Calculated properties

## rutile GeO2 (P42/mnm), interstitial Mg, charge +2, no free-carrier scattering, averaged over directions
PBEsol (partly with r2SCAN force constants) + T-matrix and Boltzmann transport results
remark: the same calculation in r2SCAN missed its lab check on dopants that give free carriers; the defect's scattering is probably a little low
phonon thermal conductivity at room temperature and a defect density of 1 × 10¹⁷ cm⁻³: 44.9 W/mK
lattice thermal conductivity (LTC) with 1 × 10^18 defects/cm^3 at room temperature: 44.6 W/mK
phonon contribution to the thermal conductivity at room temperature with 1 × 10¹⁹ defects per cm³: 41.8 W/mK
phononic thermal conductivity at room temperature with 1 × 10²⁰ defects per cubic centimeter: 29.5 W/mK
κ<sub>L</sub> at room temperature with 1 × 10²¹ defects/cm³: 12.9 W/mK

## (0001) face of 4H-SiC with each surface silicon capped by a single hydrogen atom, band of the Si-H stretch of SiH bonded to three C (5 modes per cell) at the reacting site before the step Si-H* + Hf(NMe2)4 → Si-Hf(NMe2)3* + HNMe2, 1.0 nm² supercell
rev-vdW-DF2 results
remark: not checked against measurements
out-of-plane IR intensity per cell: 74 km/mol

## gaseous S(OEt)2, name: diethoxosulfur
binary-encounter-Bethe (BEB) theory on G0W0 levels//ωB97X-D3(BJ) results
remark: not checked against measurements
total electron ionization cross section at 10 eV: 0.247 Å²
total electron ionization cross section at 12 eV: 0.760 Å²
total electron ionization cross section at 15 eV: 2.31 Å²
total electron ionization cross section at 20 eV: 6.21 Å²
total electron ionization cross section at 30 eV: 12.2 Å²
total electron ionization cross section at 50 eV: 17.4 Å²

## a-InZnO (In:Zn = 1:2), O atom (bonded to 2 In and 2 Zn; to 1 In and 3 Zn without the defect; 1.95 Å from the defect) at an O vacancy holding one H (charge -1; as H on metal; the missing O was bonded to 3 In and 2 Zn; nearest metals In at 1.8 Å, Zn at 2.1 Å, In at 2.3 Å, In at 2.8 Å and Zn at 2.9 Å)
HSE06 on r2SCAN geometries results
remark: such values missed their lab check; a learned potential made the glass; it may ionize in a larger cell; metals trap two of the electrons, and in HSE06 such forms are almost never as stable as charge +1
electric quadrupole coupling constant C_Q of the O-17 nucleus: 1.11 MHz

## HfB2 (P6/mmm), AlB2-type structure, in tension along [10-10], other stresses relaxed
r²SCAN results
relative change in volume ΔV/V<sub>0</sub> under 1% tensile strain: 0.7 %
relative change in volume ΔV/V<sub>0</sub> under 2.5% tensile strain: 1.7 %
relative change in volume ΔV/V<sub>0</sub> under 5% tensile strain: 3.4 %
relative change in volume ΔV/V<sub>0</sub> under 7.5% tensile strain: 4.9 %
relative change in volume ΔV/V<sub>0</sub> under 10% tensile strain: 6.2 %
relative change in volume ΔV/V<sub>0</sub> under 11.3% tensile strain: 6.8 %

## gas-phase dissociative electron attachment e⁻ + W(CO)4(py) → W(CO)3(py)⁻ + CO, py: pyridine
r2SCAN-D4//ωB97X-D3(BJ) results
remark: not checked against measurements
reaction threshold energy from thermochemistry at 0 K: 0.11 eV

## amorphous In-Zn oxide (In:Zn = 5:1), O atom (bonded to 2 In and 1 Zn; 1.77 Å from the defect) at interstitial H (charge +1; as a hydroxyl; nearest metals Zn at 2.3 Å, In at 2.4 Å, In at 2.4 Å, In at 2.6 Å and In at 3.7 Å)
HSE06 on r2SCAN geometries results
remark: such values missed their lab check; a learned potential made the glass
electric quadrupole coupling constant C_Q of the O-17 nucleus: 4.39 MHz

## CHC(O)CCHCO(a) → CHCC(CH)O(a) + CO(a) on the iridium (100) surface
RPBE//rev-vdW-DF2 results
remark: not checked against measurements
reaction energy relative to isolated adsorbed species, without coadsorbate interactions: -1.05 eV